scalar-relativistic r2SCAN run on single gas-phase pair of neutral Sc and Ir atoms, lowest electronic state found, the interaction energy over the bare nuclei's repulsion (remark: not checked against measurements; lacks spin-orbit coupling, which matters here) finished: V(r)/[Z₁Z₂e²/(4πε₀r)] at a separation of 1 Å = 0.00572, V(r)/[Z₁Z₂e²/(4πε₀r)] at a separation of 1.1 Å = 0.00373, V(r)/[Z₁Z₂e²/(4πε₀r)] at a separation of 1.2 Å = 0.00235, V(r)/[Z₁Z₂e²/(4πε₀r)] at a separation of 1.3 Å = 0.00138, V(r)/[Z₁Z₂e²/(4πε₀r)] at a separation of 1.4 Å = 0.000712, V(r)/[Z₁Z₂e²/(4πε₀r)] at a separation of 1.5 Å = 0.000256
scalar-relativistic r2SCAN run on single gas-phase pair of neutral He and Lu atoms, lowest electronic state found, the interaction energy over the bare nuclei's repulsion (remark: not checked against measurements) finished: V(r)/[Z₁Z₂e²/(4πε₀r)] at a separation of 0.8 Å = 0.0203, V(r)/[Z₁Z₂e²/(4πε₀r)] at a separation of 0.9 Å = 0.0150, V(r)/[Z₁Z₂e²/(4πε₀r)] at a separation of 1 Å = 0.0111, V(r)/[Z₁Z₂e²/(4πε₀r)] at a separation of 1.1 Å = 0.00814, V(r)/[Z₁Z₂e²/(4πε₀r)] at a separation of 1.2 Å = 0.00592, V(r)/[Z₁Z₂e²/(4πε₀r)] at a separation of 1.3 Å = 0.00427
scalar-relativistic r2SCAN run on single gas-phase pair of neutral Tc and Pt atoms, lowest electronic state found, the interaction energy over the bare nuclei's repulsion (remark: not checked against measurements) finished: V(r)/[Z₁Z₂e²/(4πε₀r)] at a separation of 0.9 Å = 0.00762, V(r)/[Z₁Z₂e²/(4πε₀r)] at a separation of 1 Å = 0.00510
scalar-relativistic r2SCAN run on single gas-phase pair of neutral Ga and Tl atoms, lowest electronic state found, the interaction energy over the bare nuclei's repulsion (remark: not checked against measurements; lacks spin-orbit coupling, which matters here) finished: V(r)/[Z₁Z₂e²/(4πε₀r)] at a separation of 1.1 Å = 0.00404, V(r)/[Z₁Z₂e²/(4πε₀r)] at a separation of 1.2 Å = 0.00278, V(r)/[Z₁Z₂e²/(4πε₀r)] at a separation of 1.3 Å = 0.00191, V(r)/[Z₁Z₂e²/(4πε₀r)] at a separation of 1.4 Å = 0.00131, V(r)/[Z₁Z₂e²/(4πε₀r)] at a separation of 1.5 Å = 0.000895, V(r)/[Z₁Z₂e²/(4πε₀r)] at a separation of 1.6 Å = 0.000599